HSE06 on r²SCAN geometries predicts that a Zn atom (bonded to 4 O; 3.73 Å from the defect) at an O vacancy holding one H (charge -1; as H on metal; the missing O was bonded to 2 Ga and 2 Zn; nearest metals Zn at 2.0 Å, Ga at 2.0 Å, Zn at 2.0 Å, Ga at 2.4 Å and Zn at 3.3 Å) in a-InGaZnO4 (remark: such values missed their lab check; a learned potential made the glass; metals trap two of the electrons, and in HSE06 such forms are almost never as stable as charge +1) has a ⁶⁷Zn quadrupole coupling C_Q (eQV_zz/h) of -18.8 MHz.